Computed values

According to DFT-PBE, Ca5Sn in I4/mcm has an E<sub>f</sub> of -0.20 eV/atom.
At the DFT-HSE06 level, cesium chromium trichloride in Cmcm shows an E<sub>f</sub> of -1.78 eV/atom.
According to DFT-r2SCAN, LiB in R-3m has an E<sub>f</sub> of 0.08 eV/atom.
According to r2SCAN+rVV10, Cu2GaTe3 in Cc has an E<sub>f</sub> of -0.24 eV/atom.
At the r2SCAN+rVV10 level, MgSn<sub>3</sub>Br<sub>8</sub> in R-3m shows an E<sub>f</sub> of -0.99 eV/atom.
According to DFT-r2SCAN, calcium nitride hydride in Fd-3m has an E<sub>f</sub> of -0.94 eV/atom.
At the r2SCAN+U level, CoF4 in R-3 shows an E<sub>f</sub> of -1.64 eV/atom.
At the r2SCAN+rVV10 level, Cs<sub>2</sub>HgOBr<sub>2</sub> in C2/m shows an E<sub>f</sub> of -1.48 eV/atom.
According to DFT-r2SCAN, K<sub>2</sub>Ca<sub>3</sub>Ge<sub>8</sub> in P1 has an E<sub>f</sub> of -0.32 eV/atom.
According to DFT-PBE, Cs<sub>2</sub>Hg<sub>3</sub>Se<sub>4</sub> in Ibam has an E<sub>f</sub> of -0.62 eV/atom.
According to r2SCAN+rVV10, ordered Ba<sub>0.5</sub>Ca<sub>0.5</sub>P<sub>3</sub> in Cm has an E<sub>f</sub> of -0.75 eV/atom.
At the r2SCAN+rVV10 level, ferric titanate in Cc shows an E<sub>f</sub> of -2.32 eV/atom. In experiments on Fe2TiO5 (pseudobrookite, Cmcm), the formation enthalpy is -1753.5 kJ/mol (298 K).